Computed values

According to harmonic transition-state theory on RPBE//rev-vdW-DF2, Zn(C2H5)2F_ads + MoF4_ads → Mo(C2H5)F4_ads + Zn(C2H5)F_ads over Mo(110) (remark: the barrier may be far too high, as the path may not begin at the reactant's lowest pose; only an estimate, as no saddle converged) has a log10 of the backward rate constant in s⁻¹ (300 °C, per site at unit coverages) of 3.9.

According to harmonic transition-state theory on RPBE//rev-vdW-DF2, the reaction SiF3CH3* → CH3* + SiF3* on Si-terminated tetragonal MoSi2(112) has a log10 of the backward rate constant in s⁻¹ (300 °C, per site at unit coverages) of -10.5 and a log10 of the reaction probability per collision from the gas (300 °C) of -20.8.